DFT results

PBEsol on HSE06 geometries predicts that a complex of aluminum incorporated on the hafnium sublattice and niobium incorporated on the hafnium sublattice in baddeleyite-type HfO₂ (charge +1, spin 1/2, about C1 symmetry, nucleus: Hf with 7 O at 2.03 to 2.28 Å, 2.28 Å from the atom with the most spin) (remark: a lower, rearranged state exists; the isotropic part lacks core polarization) has an isotropic ¹⁷⁷Hf hyperfine coupling a of -12.6 MHz and an axial ¹⁷⁷Hf hyperfine coupling b (A∥ = a + 2b) of -0.49 MHz.